[DFT-r2SCAN] Pt2ThSe4 (P42/mmc): calculated minimum direct band gap = 0.70 eV
[DFT-r2SCAN] Ca3Ti2O7 (Pbcn): magnetic moment = 0.00 μB per atom